DFT results

crystal  space group  case  functional  remark  result
SiGe  Pnma  Sb substituting for Ge, 1 in 16  PBE  -  lattice constant a 6.553 Å; lattice constant b 3.977 Å; lattice constant c 6.883 Å; mean distance from the doped site to its 4 nearest neighbours 2.630 Å; change in volume per atom 1.714 %
CuPt-ordered InAlP2  R3m  Sn substituting for In, 1 in 7  AM05  doubtful: it includes the strain energy of another functional's geometry  substitution energy 1.15 eV
trigonal ZrTe₂  P3̄m1  Br at the Te position, 5.56% Br doping, -0.75% biaxial strain in the (0001) plane  PBE+D3(BJ)  -  lattice constant a 3.846 Å; lattice constant c 6.589 Å; mean distance from the doped site to its 3 nearest neighbours 2.803 Å; change in volume per atom 0.361 %
cubic RbHgF₃  Pm3̄m  -  PBE  -  shear modulus (Hill average) 14.55 GPa; Young's modulus (Hill average) 39.81 GPa; elastic constant C11 85.20 GPa; elastic constant C12 32.66 GPa; elastic constant C44 9.58 GPa; Poisson's ratio (Hill average) 0.368